Simulation summary

With r2SCAN, we obtain for orthorhombic YCuGa4 (Cmcm) an average partial charge on yttrium by Bader partitioning of 1.61 e, an average partial charge on copper by Bader partitioning of -0.55 e and an average partial charge on gallium by Bader partitioning of -0.27 e.
Calculations on trigonal Hf4Ir2Cu3 (P-3m1) with r2SCAN yield a free-carrier plasma energy without interband screening of 3.62 eV, a minimum principal-axis bare plasma energy ħω_p,min of 2.76 eV, a lowest-energy plasmon of 14.20 eV, a plasmonic quality factor −ε1/ε2 at 633 nm of 0.22, a solar absorptance αs (opaque) of 41 % and a visible light transmittance of a 10 nm film of 28 %.